First-principles data

Task: estimate the PBEsol result for the (10-11) surface of PrAl2Si2 (P-3m1) (12.7 Å film).
Answer: surface energy 0.91 J/m2

Q: What does GAM give for the (1 0 0) CaRhSiN surface (P4/nmm) (7.7 Å slab) (remark: doubtful: it includes the strain energy of another functional's geometry)?
A: The surface energy is 1.17 J/m2.